Calculated properties

Q: What does r²SCAN with spin–orbit coupling give for C₂₄H₂₄N₆O₈S₂Zn (P1̄)?
A: The band gap Eg including spin-orbit coupling (r2SCAN) is 1.90 eV.

Task: estimate the r²SCAN with spin–orbit coupling result for C₄H₁₆B₂N₂ (P1̄).
Answer: band gap Eg including spin-orbit coupling (r2SCAN) 5.91 eV

Task: estimate the r²SCAN with spin–orbit coupling result for RbPO₂F₂ (Pnma).
Answer: band gap Eg including spin-orbit coupling (r2SCAN) 6.17 eV

Task: estimate the r²SCAN with spin–orbit coupling result for BaCd₂AsP (P3m1).
Answer: band gap Eg including spin-orbit coupling (r2SCAN) 0.87 eV